* ordered GaP₀.₈As₀.₂ in R3m, -1.6% uniaxial strain along [1-100]: PBEsol conduction-band effective mass 0.33 mₑ
* AgCuAl in P3m1: LDA (remark: doubtful: the k-mesh, or the interpolation on it, may be too coarse) DOS near EF (about ±0.2 eV) 0.295 states/eV per atom
* indium aluminum nitride (In₂AlN₃) in P3m1, +1% biaxial strain in the (0001) plane: PBE a 3.451 Å, unit cell dimension c 16.70 Å, theoretical density 5.761 g/cm^3, mean nearest-neighbour distance 2.042 Å, min. Al–1NN distance 1.885 Å, maximum first-shell Al–neighbour separation r_max 2.058 Å
* barium oxide (BaO₂) in I4/mmm, on the lattice of SrO2: MACE-MPA-0 (machine-learned potential) bulk modulus B 156 GPa; vs measured: unstrained BaO2 (I4/mmm): bulk modulus 105 GPa
* ordered W₀.₅Mo₀.₅O₃, two-dimensional crystal: HSE06 calculated minimum direct energy gap 3.434 eV
* CsCl-type AuZn: PBE DOS near EF (about ±0.2 eV) 0.221 states/eV per atom
* MgBr2, sheet: PBEsol (remark: without LO-TO splitting) highest phonon wavenumber at q = 0 (without LO–TO splitting) 337 cm^-1
* indium gallium aluminum nitride (InGa₄AlN₆) in P3m1: PET-OMAD-S (machine-learned potential) bulk modulus B 170 GPa
* GaAl in Pm-3m: LDA (remark: doubtful: it includes the strain energy of another functional's geometry) energy per atom referenced to the Cmmm structure 53.83 meV per atom
* MgCd4ZnTe6 in Cm: r2SCAN a 15.17 Å, length of lattice vector b 4.572 Å, unit cell dimension c 12.94 Å, theoretical density 5.339 g/cm^3, mean nearest-neighbour distance 2.768 Å, angle β between the conventional lattice vectors a and c 115.3 °
* hafnium niobium oxide (HfNbO₄) in P4̄m2: revTPSS calculated band-gap energy 0.00 eV
* barium antimonide (Ba₄Sb₃) in I4̄3d: MACE-MPA-0 (machine-learned potential) (remark: without LO-TO splitting) highest phonon wavenumber at q = 0 (without LO–TO splitting) 98 cm^-1
* Na2CsScF6 in I4/m: PBEsol conduction-band effective mass 0.58 mₑ
* Hf4CrN5 in I4/m, -3% biaxial strain in the (001) plane, other dimensions held: PBEsol DOS near EF (about ±0.2 eV) 0.326 states/eV per atom, electron spin polarization in an energy window around EF 0.64 %, highest spin magnetic moment among all atomic sites 1.774 Bohr magnetons, mean in-plane stress σ∥ (positive = tensile) -26.90 GPa
* tungsten titanium oxide (WTiO₄) in Cmmm, -1% biaxial strain in the (010) plane: PET-OMat-S (machine-learned potential) (remark: doubtful: it relaxed to a cell whose proportions differ from the given one's by over 8%) volume per atom 11.4 Å^3/atom
* Cs2Al2Br3F3 in R3m: WC (remark: doubtful: it includes the strain energy of another functional's geometry) enthalpy of formation -2.17 eV per atom
* intermetallic Li₃Bi in Fm3̄m, on the lattice of Li3Zn: PBEsol lowest zone-centre optic mode frequency (negative when imaginary) 223.2 cm^-1
* intermetallic BaCaMn₂Bi₄ in P4mm, -1% biaxial strain in the (100) plane: PBEsol (remark: not the ground state) net spin moment 0.95 μB per atom
* Ca1 Sb2 Si2 Zr1 in Imm2: PET-MAD-S 1.6 (machine-learned potential) lowest zone-centre optic mode frequency (negative when imaginary) -72.56 cm^-1
* cubic LaAlO₃ in Pm3̄m: PBEsol theoretical density 6.573 g/cm^3, mean nearest-neighbour distance 2.047 Å, a 3.781 Å, mean distance between the aluminum site and the 6 closest atoms 1.890 Å; vs measured: a = 3.792 Å (cubic, cubic cell); LaAlO3 (pseudocubic perovskite, R-3c): density 6.51 g/cm³ (single crystal, 298 K)
* As3N5 in Imm2, -1.2% biaxial strain in the (100) plane: SevenNet-0 (machine-learned potential) volume per atom 11.7 Å^3/atom
* magnesium cadmium zinc oxide (MgCd₂Zn₃O₆) in Cm, -1.5% uniaxial strain along [001]: PBEsol strain energy 0.773 meV per atom, uniaxial stress (+ tensile, − compressive) -1.151 GPa
* lanthanum bismuth gallium oxide (LaBiGa₂O₆) in R3: BLYP directionally averaged hole effective mass (harmonic mean) 2.019 mₑ, GH 54.10 GPa, Young's modulus (Voigt–Reuss–Hill average) 138.1 GPa, c11 220.3 GPa, c12 100.9 GPa
* PdCo3Ge2Si2 in Pm: revPBE volume per atom 13.6 Å^3/atom